Relaxed structures from a DFT study of these cases:
- the Σ7 (321)[-111] symmetric tilt grain boundary in fcc Cu; pulled along its normal at 0 K with the lateral lattice held, 50-site bicrystal 4.4 Å across at its narrowest with boundaries 12 Å apart
- a perfect crystal of fcc Cu; pulled normal to (321) at 0 K with the lateral lattice held and no shear, in its smallest cell

They can include metastable forms, forms that only their symmetry keeps from distorting, and reference structures, such as a clean host or a free molecule. Many lattices were held, and may come from another functional. Learned potentials proposed many of the starting structures, and made any amorphous part.

A periodic cell (50 Cu atoms), relaxed in RPBE with the lattice held, which leaves a tensile stress of 10.6 GPa along z:
50
Lattice="4.2494 3.9749 0 -2.1247 3.9749 0 0 0 27.3633" pbc="T T T"
Cu 1.279 7.102 0.73
Cu 1.252 4.531 1.27
Cu 1.251 1.909 1.867
Cu -0.886 3.327 2.279
Cu 3.354 4.751 2.874
Cu 1.231 6.181 3.371
Cu 1.193 3.622 3.901
Cu -0.937 5.029 4.435
Cu -0.952 2.467 4.956
Cu 3.28 3.885 5.497
Cu 1.147 5.303 6.016
Cu 1.132 2.741 6.537
Cu -1.003 4.156 7.057
Cu 3.232 5.574 7.598
Cu 3.216 3.013 8.129
Cu 1.083 4.429 8.653
Cu 1.063 1.861 9.176
Cu -1.075 3.28 9.675
Cu 3.153 4.714 10.256
Cu 1.046 6.139 10.759
Cu 1.011 3.517 11.247
Cu 0.957 0.944 11.776
Cu -0.902 2.525 12.916
Cu 3.117 3.831 13.011
Cu 0.975 5.227 13.155
Cu 0.845 0.844 14.413
Cu 0.872 3.414 14.955
Cu 0.875 6.038 15.548
Cu 3.011 4.619 15.962
Cu -1.23 3.195 16.557
Cu 0.894 1.765 17.054
Cu 0.931 4.324 17.583
Cu 3.062 2.916 18.117
Cu 3.076 5.478 18.639
Cu -1.157 4.06 19.179
Cu 0.977 2.641 19.699
Cu 0.991 5.203 20.219
Cu 3.127 3.787 20.74
Cu -1.108 2.369 21.28
Cu -1.092 4.93 21.811
Cu 1.04 3.514 22.334
Cu 1.06 6.081 22.857
Cu 3.198 4.662 23.357
Cu -1.031 3.228 23.938
Cu 1.075 1.804 24.441
Cu 1.111 4.425 24.928
Cu 1.166 6.997 25.456
Cu 3.031 5.42 26.579
Cu -0.992 4.112 26.689
Cu 1.149 2.715 26.837

A periodic cell (50 Cu atoms), relaxed in RPBE with the lattice held, which leaves a tensile stress of 12.2 GPa along z:
50
Lattice="4.2494 3.9749 0 -2.1247 3.9749 0 0 0 28.1164" pbc="T T T"
Cu 1.35 7.127 0.733
Cu 1.343 4.551 1.375
Cu 1.338 1.965 1.956
Cu -0.815 3.366 2.422
Cu 3.436 4.778 2.992
Cu 1.305 6.205 3.49
Cu 1.267 3.648 4.043
Cu -0.869 5.057 4.579
Cu -0.89 2.486 5.117
Cu 3.342 3.9 5.661
Cu 1.207 5.316 6.191
Cu 1.188 2.752 6.722
Cu -0.948 4.166 7.252
Cu 3.284 5.578 7.801
Cu 1.137 6.984 8.337
Cu 1.126 4.43 8.874
Cu 1.109 1.863 9.421
Cu -1.04 3.275 9.905
Cu 3.194 4.694 10.478
Cu 1.082 6.119 11.06
Cu 1.034 3.53 11.512
Cu 0.984 0.953 12.067
Cu -0.869 2.544 13.247
Cu 3.141 3.838 13.183
Cu 0.959 5.192 13.543
Cu 0.766 0.82 14.791
Cu 0.774 3.396 15.432
Cu 0.779 5.982 16.014
Cu 2.932 4.58 16.48
Cu -1.319 3.17 17.049
Cu 0.813 1.743 17.547
Cu 0.85 4.301 18.102
Cu 2.986 2.891 18.636
Cu 3.007 5.463 19.174
Cu -1.226 4.047 19.719
Cu 0.91 2.632 20.247
Cu 0.929 5.198 20.779
Cu 3.065 3.783 21.309
Cu -1.168 2.371 21.858
Cu 0.981 0.965 22.394
Cu 0.989 3.52 22.931
Cu 1.007 6.087 23.478
Cu 3.155 4.675 23.963
Cu -1.078 3.256 24.534
Cu 1.035 1.832 25.115
Cu 1.081 4.419 25.57
Cu 1.13 6.996 26.126
Cu -1.026 4.11 27.238
Cu 2.983 5.404 27.309
Cu 1.157 2.756 27.601

A periodic cell (50 Cu atoms), relaxed in RPBE with the lattice held, which leaves a tensile stress of 12.9 GPa along z:
50
Lattice="4.2494 3.9749 0 -2.1247 3.9749 0 0 0 28.8695" pbc="T T T"
Cu 1.391 7.122 0.684
Cu 1.486 4.586 1.51
Cu 1.48 2.034 2.086
Cu -0.687 3.416 2.591
Cu 3.574 4.819 3.144
Cu 1.437 6.241 3.641
Cu 1.401 3.686 4.208
Cu -0.741 5.095 4.744
Cu -0.765 2.519 5.293
Cu 3.466 3.929 5.839
Cu 1.328 5.343 6.372
Cu 1.307 2.773 6.914
Cu -0.83 4.187 7.449
Cu -0.846 1.619 8.004
Cu 1.249 6.994 8.538
Cu 1.237 4.441 9.086
Cu 1.226 1.875 9.657
Cu -0.934 3.279 10.126
Cu 3.306 4.687 10.686
Cu 1.191 6.111 11.334
Cu 1.126 3.551 11.753
Cu -1.033 4.958 12.333
Cu 3.236 3.875 13.331
Cu -0.775 2.585 13.543
Cu 1.002 5.131 13.934
Cu 0.727 0.824 15.118
Cu 0.63 3.36 15.946
Cu 0.636 5.912 16.522
Cu 2.803 4.53 17.026
Cu -1.457 3.126 17.579
Cu 0.679 1.704 18.076
Cu 0.716 4.26 18.643
Cu 2.857 2.851 19.179
Cu 2.882 5.427 19.728
Cu -1.349 4.018 20.274
Cu 0.788 2.604 20.808
Cu 0.809 5.174 21.349
Cu 2.947 3.76 21.884
Cu 2.962 6.328 22.44
Cu 0.867 0.953 22.974
Cu 0.88 3.506 23.521
Cu 0.89 6.072 24.093
Cu 3.051 4.667 24.562
Cu -1.189 3.26 25.122
Cu 0.926 1.836 25.77
Cu 0.991 4.396 26.189
Cu 3.151 2.989 26.769
Cu -1.117 4.072 27.769
Cu 2.893 5.362 27.978
Cu 1.116 2.816 28.369

A periodic cell (1 Cu atom), relaxed in r2SCAN with the lattice held, which leaves a tensile stress of 1.3 GPa along z:
1
Lattice="0 1.6585 1.9151 0 -0.8293 2.3939 2.0685 0.2764 1.4363" pbc="T T T"
Cu 0 0 0

A periodic cell (1 Cu atom), relaxed in r2SCAN with the lattice held, which leaves a tensile stress of 7.9 GPa along z:
1
Lattice="0 1.6585 1.9725 0 -0.8293 2.4657 2.0685 0.2764 1.4794" pbc="T T T"
Cu 0 0 0

A periodic cell (1 Cu atom), relaxed in r2SCAN with the lattice held, which leaves a tensile stress of 12.8 GPa along z:
1
Lattice="0 1.6585 2.03 0 -0.8293 2.5375 2.0685 0.2764 1.5225" pbc="T T T"
Cu 0 0 0

A periodic cell (1 Cu atom), relaxed in r2SCAN with the lattice held, which leaves a tensile stress of 16.5 GPa along z:
1
Lattice="0 1.6585 2.0874 0 -0.8293 2.6093 2.0685 0.2764 1.5656" pbc="T T T"
Cu 0 0 0

A periodic cell (1 Cu atom), relaxed in r2SCAN with the lattice held, which leaves a tensile stress of 19.2 GPa along z:
1
Lattice="0 1.6585 2.1449 0 -0.8293 2.6811 2.0685 0.2764 1.6087" pbc="T T T"
Cu 0 0 0

A periodic cell (1 Cu atom), relaxed in r2SCAN with the lattice held, which leaves a tensile stress of 21.0 GPa along z:
1
Lattice="0 1.6585 2.2024 0 -0.8293 2.7529 2.0685 0.2764 1.6518" pbc="T T T"
Cu 0 0 0

A periodic cell (1 Cu atom), relaxed in r2SCAN with the lattice held, which leaves a tensile stress of 21.9 GPa along z:
1
Lattice="0 1.6585 2.2598 0 -0.8293 2.8248 2.0685 0.2764 1.6949" pbc="T T T"
Cu 0 0 0

A periodic cell (1 Cu atom), relaxed in r2SCAN with the lattice held, which leaves a tensile stress of 22.5 GPa along z:
1
Lattice="0 1.6585 2.3173 0 -0.8293 2.8966 2.0685 0.2764 1.7379" pbc="T T T"
Cu 0 0 0

A periodic cell (1 Cu atom), relaxed in r2SCAN with the lattice held, which leaves a tensile stress of 22.9 GPa along z:
1
Lattice="0 1.6585 2.3747 0 -0.8293 2.9684 2.0685 0.2764 1.781" pbc="T T T"
Cu 0 0 0

A periodic cell (1 Cu atom), relaxed in r2SCAN with the lattice held, which leaves a tensile stress of 23.1 GPa along z:
1
Lattice="0 1.6585 2.4322 0 -0.8293 3.0402 2.0685 0.2764 1.8241" pbc="T T T"
Cu 0 0 0

A periodic cell (1 Cu atom), relaxed in r2SCAN with the lattice held, which leaves a tensile stress of 22.9 GPa along z:
1
Lattice="0 1.6585 2.4896 0 -0.8293 3.112 2.0685 0.2764 1.8672" pbc="T T T"
Cu 0 0 0

A periodic cell (1 Cu atom), relaxed in r2SCAN with the lattice held, which leaves a tensile stress of 22.5 GPa along z:
1
Lattice="0 1.6585 2.5471 0 -0.8293 3.1838 2.0685 0.2764 1.9103" pbc="T T T"
Cu 0 0 0

A periodic cell (1 Cu atom), relaxed in r2SCAN with the lattice held, which leaves a tensile stress of 21.9 GPa along z:
1
Lattice="0 1.6585 2.6045 0 -0.8293 3.2557 2.0685 0.2764 1.9534" pbc="T T T"
Cu 0 0 0

A periodic cell (1 Cu atom), relaxed in r2SCAN with the lattice held, which leaves a tensile stress of 23.0 GPa along z:
1
Lattice="0 1.6585 2.4465 0 -0.8293 3.0582 2.0685 0.2764 1.8349" pbc="T T T"
Cu 0 0 0

A periodic cell (1 Cu atom), relaxed in PBEsol with the lattice held, which leaves a tensile stress of 1.3 GPa along z:
1
Lattice="0 1.6522 1.9078 0 -0.8261 2.3848 2.0607 0.2754 1.4309" pbc="T T T"
Cu 0 0 0

A periodic cell (1 Cu atom), relaxed in PBEsol with the lattice held, which leaves a tensile stress of 8.1 GPa along z:
1
Lattice="0 1.6522 1.9651 0 -0.8261 2.4563 2.0607 0.2754 1.4738" pbc="T T T"
Cu 0 0 0

A periodic cell (1 Cu atom), relaxed in PBEsol with the lattice held, which leaves a tensile stress of 13.1 GPa along z:
1
Lattice="0 1.6522 2.0223 0 -0.8261 2.5279 2.0607 0.2754 1.5167" pbc="T T T"
Cu 0 0 0

A periodic cell (1 Cu atom), relaxed in PBEsol with the lattice held, which leaves a tensile stress of 16.9 GPa along z:
1
Lattice="0 1.6522 2.0795 0 -0.8261 2.5994 2.0607 0.2754 1.5596" pbc="T T T"
Cu 0 0 0

A periodic cell (1 Cu atom), relaxed in PBEsol with the lattice held, which leaves a tensile stress of 19.7 GPa along z:
1
Lattice="0 1.6522 2.1368 0 -0.8261 2.671 2.0607 0.2754 1.6026" pbc="T T T"
Cu 0 0 0

A periodic cell (1 Cu atom), relaxed in PBEsol with the lattice held, which leaves a tensile stress of 21.6 GPa along z:
1
Lattice="0 1.6522 2.194 0 -0.8261 2.7425 2.0607 0.2754 1.6455" pbc="T T T"
Cu 0 0 0

A periodic cell (1 Cu atom), relaxed in PBEsol with the lattice held, which leaves a tensile stress of 22.6 GPa along z:
1
Lattice="0 1.6522 2.2512 0 -0.8261 2.814 2.0607 0.2754 1.6884" pbc="T T T"
Cu 0 0 0

A periodic cell (1 Cu atom), relaxed in PBEsol with the lattice held, which leaves a tensile stress of 23.2 GPa along z:
1
Lattice="0 1.6522 2.3085 0 -0.8261 2.8856 2.0607 0.2754 1.7314" pbc="T T T"
Cu 0 0 0

A periodic cell (1 Cu atom), relaxed in PBEsol with the lattice held, which leaves a tensile stress of 23.8 GPa along z:
1
Lattice="0 1.6522 2.3657 0 -0.8261 2.9571 2.0607 0.2754 1.7743" pbc="T T T"
Cu 0 0 0

A periodic cell (1 Cu atom), relaxed in PBEsol with the lattice held, which leaves a tensile stress of 24.0 GPa along z:
1
Lattice="0 1.6522 2.4229 0 -0.8261 3.0287 2.0607 0.2754 1.8172" pbc="T T T"
Cu 0 0 0

A periodic cell (1 Cu atom), relaxed in PBEsol with the lattice held, which leaves a tensile stress of 23.7 GPa along z:
1
Lattice="0 1.6522 2.5374 0 -0.8261 3.1718 2.0607 0.2754 1.9031" pbc="T T T"
Cu 0 0 0

A periodic cell (1 Cu atom), relaxed in PBEsol with the lattice held, which leaves a tensile stress of 23.3 GPa along z:
1
Lattice="0 1.6522 2.5946 0 -0.8261 3.2433 2.0607 0.2754 1.946" pbc="T T T"
Cu 0 0 0

A periodic cell (1 Cu atom), relaxed in PBEsol with the lattice held, which leaves a tensile stress of 24.1 GPa along z:
1
Lattice="0 1.6522 2.4516 0 -0.8261 3.0644 2.0607 0.2754 1.8387" pbc="T T T"
Cu 0 0 0

A periodic cell (1 Cu atom), relaxed in PBEsol with the lattice held, which leaves a tensile stress of 24.0 GPa along z:
1
Lattice="0 1.6522 2.4659 0 -0.8261 3.0823 2.0607 0.2754 1.8494" pbc="T T T"
Cu 0 0 0

A periodic cell (1 Cu atom), relaxed in RPBE with the lattice held, which leaves a tensile stress of 1.2 GPa along z:
1
Lattice="0 1.7035 1.9671 0 -0.8518 2.4588 2.1247 0.2839 1.4753" pbc="T T T"
Cu 0 0 0

A periodic cell (1 Cu atom), relaxed in RPBE with the lattice held, which leaves a tensile stress of 6.2 GPa along z:
1
Lattice="0 1.7035 2.0261 0 -0.8518 2.5326 2.1247 0.2839 1.5196" pbc="T T T"
Cu 0 0 0

A periodic cell (1 Cu atom), relaxed in RPBE with the lattice held, which leaves a tensile stress of 9.9 GPa along z:
1
Lattice="0 1.7035 2.0851 0 -0.8518 2.6064 2.1247 0.2839 1.5638" pbc="T T T"
Cu 0 0 0

A periodic cell (1 Cu atom), relaxed in RPBE with the lattice held, which leaves a tensile stress of 12.7 GPa along z:
1
Lattice="0 1.7035 2.1441 0 -0.8518 2.6801 2.1247 0.2839 1.6081" pbc="T T T"
Cu 0 0 0

A periodic cell (1 Cu atom), relaxed in RPBE with the lattice held, which leaves a tensile stress of 14.7 GPa along z:
1
Lattice="0 1.7035 2.2031 0 -0.8518 2.7539 2.1247 0.2839 1.6523" pbc="T T T"
Cu 0 0 0

A periodic cell (1 Cu atom), relaxed in RPBE with the lattice held, which leaves a tensile stress of 16.0 GPa along z:
1
Lattice="0 1.7035 2.2621 0 -0.8518 2.8277 2.1247 0.2839 1.6966" pbc="T T T"
Cu 0 0 0

A periodic cell (1 Cu atom), relaxed in RPBE with the lattice held, which leaves a tensile stress of 16.7 GPa along z:
1
Lattice="0 1.7035 2.3211 0 -0.8518 2.9014 2.1247 0.2839 1.7409" pbc="T T T"
Cu 0 0 0

A periodic cell (1 Cu atom), relaxed in RPBE with the lattice held, which leaves a tensile stress of 17.1 GPa along z:
1
Lattice="0 1.7035 2.3802 0 -0.8518 2.9752 2.1247 0.2839 1.7851" pbc="T T T"
Cu 0 0 0

A periodic cell (1 Cu atom), relaxed in RPBE with the lattice held, which leaves a tensile stress of 17.5 GPa along z:
1
Lattice="0 1.7035 2.4392 0 -0.8518 3.049 2.1247 0.2839 1.8294" pbc="T T T"
Cu 0 0 0

A periodic cell (1 Cu atom), relaxed in RPBE with the lattice held, which leaves a tensile stress of 17.5 GPa along z:
1
Lattice="0 1.7035 2.5572 0 -0.8518 3.1965 2.1247 0.2839 1.9179" pbc="T T T"
Cu 0 0 0

A periodic cell (1 Cu atom), relaxed in RPBE with the lattice held, which leaves a tensile stress of 17.1 GPa along z:
1
Lattice="0 1.7035 2.6162 0 -0.8518 3.2703 2.1247 0.2839 1.9622" pbc="T T T"
Cu 0 0 0

A periodic cell (1 Cu atom), relaxed in RPBE with the lattice held, which leaves a tensile stress of 16.7 GPa along z:
1
Lattice="0 1.7035 2.6752 0 -0.8518 3.344 2.1247 0.2839 2.0064" pbc="T T T"
Cu 0 0 0

A periodic cell (1 Cu atom), relaxed in RPBE with the lattice held, which leaves a tensile stress of 17.6 GPa along z:
1
Lattice="0 1.7035 2.5129 0 -0.8518 3.1412 2.1247 0.2839 1.8847" pbc="T T T"
Cu 0 0 0
